Simulation summary

| Crystal | Symmetry | Case | Theory | Remark | Result |
|---|---|---|---|---|---|
| two-atom system of uncharged He and Pb in free space | - | b = 0 trajectory on the lowest electronic state found, as a function of relative translational energy | scalar-relativistic PBE0 | not checked against measurements | distance of closest approach (at 300 eV) 0.4948 Å; distance of closest approach (at 1000 eV) 0.3131 Å; distance of closest approach (at 3000 eV) 0.1894 Å |
| gas-phase dissociation GeCl2(OiPr) → GeCl2 + OiPr | - | - | B2GP-PLYP-D3(BJ)//ωB97X-D3(BJ) | not checked against measurements | bond dissociation energy at 0 K 1.88 eV |
| Mo native oxide, modeled as a-MoO3 with 4.1 OH/nm² | - | reaction OH* + BuSH → SBu* + H2O (BuSH = butanethiol), 1.46 nm² supercell, gas pressure 10 Pa | transition-state theory on r2SCAN+rVV10 | this method missed its lab check on sticking probabilities; one patch of a glass that a learned potential made; with estimated vibrations | log10 of the net rate per site in s⁻¹, ignoring competing reactions (150 °C) -12.1; log10 of the net rate per site in s⁻¹, ignoring competing reactions (250 °C) -9.3; log10 of the net rate per site in s⁻¹, ignoring competing reactions (350 °C) -7.4; log10 of the net rate per site in s⁻¹, ignoring competing reactions (450 °C) -6.0 |
| amorphous gallium zinc oxide with an atomic Ga:Zn ratio of 1:1 | - | Ga atom (bonded to 4 O; 3.76 Å from the defect) at interstitial H (charge -1; as H on metal; nearest metals Zn at 1.7 Å, Zn at 1.9 Å, Ga at 2.4 Å, Ga at 3.2 Å and Zn at 3.3 Å) | r2SCAN | not checked against measurements; a learned potential made the glass; usually not the lowest form at this charge; without the cell's charged background, about 0.2 eV higher per unit of positive charge; with the core hole its sign may differ | initial-state Ga 1s binding-energy shift (relative to its element's mean in the defect-free film) 0.30 eV; initial-state Ga 1s binding-energy shift (relative to the same atom without the defect) -0.01 eV |
| 4H-SiC | - | complex formed by a C monovacancy and an interstitial H atom, 4H polytype, charge -1, on the C site with 4 Si at 1.89 Å, atom: Si with 3 C at 1.90 to 1.99 Å and 1 Si at 2.61 Å, 1.7 Å from the defect | PBEsol ΔSCF on r2SCAN geometries | such values missed their lab check; the frozen core may make Si's shifts 10 to 20% too large | core-level Si 2p binding-energy shift (relative to the same site in the perfect crystal) -0.69 eV; core-level Si 2p binding-energy shift (relative to the mean over Si's sites in the perfect crystal) -0.67 eV |
| (0001)-oriented β-Si3N4 with a mixed surface termination of F (6.0 per nm²) and NH (6.0 per nm²) | - | ligand transfer F* + HCl → Cl* + HF, which hands Cl to a top Si atom (originally bonded to 3 N and 1 F), lateral cell area of 1.50 nm² | HSE06-D3(BJ)//r2SCAN+rVV10 | r2SCAN+rVV10 missed its lab check on barriers | activation barrier (from the adsorbed state) 2.18 eV; transition-state energy (relative to the separated reactants) 1.90 eV; reverse barrier (from the adsorbed products) 1.63 eV; overall barrier (largest rise from any state to a later one, desorption included) 2.18 eV |
| wurtzite CoO(0001) with 5.7 bridging OH per nm² (a model of native cobalt oxide) | - | reaction C6H6N* + H2 → aniline + H* at a full inhibitor layer of aniline (bound by aniline + OH* → C6H6N* + H2O; 3.6 per nm²), lateral cell area: 1.40 nm² | optB88-vdW//r2SCAN+rVV10 | r2SCAN+rVV10 missed its lab check on layers' densities and losses; the reference surface relaxed to a lower form; the surface rearranged as it relaxed; this method nearly closes the oxide's gap | transition-state energy (relative to the separated reactants) 0.39 eV; reaction energy (from the separated reactants to the adsorbed products) -0.09 eV; reaction energy (from the separated reactants to the separated products) 0.85 eV; desorption energy of the gaseous product 0.94 eV |
| surface reaction AlH2(Me-amd)(ads) → AlH2(ads) + Me-amd(ads) on Al/Ni-terminated NiAl(110) | - | Me-amd: N,N'-dimethylacetamidinate | harmonic transition-state theory on r2SCAN+rVV10//rev-vdW-DF2 | the same calculation in rev-vdW-DF2 missed its lab check on barriers | log10 of the forward rate constant in s⁻¹ (200 °C) 2.0; log10 of the forward rate constant in s⁻¹ (300 °C) 3.4; log10 of the forward rate constant in s⁻¹ (400 °C) 4.4; log10 of the backward rate constant in s⁻¹ (300 °C, per site at unit coverages) 11.4; log10 of the reaction probability per collision from the gas (300 °C) 0.0 |
| zinc indium gallium oxide (ZnInGaO4) | R3m | Ca incorporated on the In sublattice, using elemental reference phases for the atomic chemical potentials | r2SCAN with HSE06 band edges | not checked against measurements | formation energy with Fermi level in mid gap -1.31 eV; most stable charge with Fermi level in mid gap -1 e |
| intermetallic Al3Zr | I4/mmm | Ru incorporated on the Al sublattice, 4c sublattice of Al, Strukturbericht D0_23 | RPBE | not checked against measurements | formation energy relative to that of Ru's most stable site (extreme Al-rich limit, where a native defect costs no energy) 1.42 eV; formation energy relative to that of Ru's most stable site (extreme Zr-rich limit, where a native defect costs no energy) 0.00 eV; formation energy relative to that of Ru's most stable site (chemical potentials midway between their two extremes) 0.00 eV |
| the gas-phase oxidative addition Mo(CO)5 + SiH2Cl2 → MoH(SiHCl2)(CO)5 | - | - | r2SCAN-D4//ωB97X-D3(BJ) (ωB97X-V for some structures) | the same calculation in ωB97M-V missed its lab check on activation energies | activation enthalpy at 298 K (from separated reactants, singlet path) -65.7 kJ/mol |
| clean NiSi(010) (Pnma setting, b the shortest axis) | - | Cl atom (in Cl3Si; bonded to Si, and to Ni of the surface) of reacted SiCl4 (split into Cl3Si (on Ni and Si) and Cl (on Si)), at a coverage of 0.89/nm² | r2SCAN ΔSCF on r2SCAN+rVV10 geometries | not checked against measurements; the thin slab distorts; the surface is metastable, as it has a lower form; other products may be lower | core-level Cl 2p3/2 binding-energy shift (relative to Cl bonded to Si in gaseous SiCl4, after adding the adsorbate-free surface's work function) -2.44 eV; initial-state part of the Cl 2p3/2 shift (relative to Cl bonded to Si in gaseous SiCl4, after adding the adsorbate-free surface's work function) 0.19 eV; final-state (screening) part of the Cl 2p3/2 shift (relative to Cl bonded to Si in gaseous SiCl4, after adding the adsorbate-free surface's work function) -2.63 eV |